At the the study of doping limits (r2SCAN, against HSE06's band edges) level, Cd2Zn2TeSe3 in C2 shows an n-type doping limit (E_CBM − EF) of -0.472 eV and a p-type Fermi-level pinning energy above the valence-band maximum of -0.22 eV. At the r²SCAN level, WB₂₆N₂₇ in Cm, no. 8 shows a crystallographic density Dx of 2.76 g cm⁻³, an energy above the convex hull of competing phases of 105 meV atom⁻¹ and a crystal binding energy relative to isolated atoms of 6.76 eV atom⁻¹.